DFT results

formula	space group	theory	energy of mixing from HfS3 and TiS3 in the P21/m structure [meV/atom]
HfTiS6	Pm	HSE06+D3	12.46